Compound  Symmetry  Method  Volume [Å³/atom]
Hg3 Se4 Te4 Zn5  Cm  DFT (PBEsol)  27
Ag21 Al1 Sn2  Immm  DFT (PBEsol)  17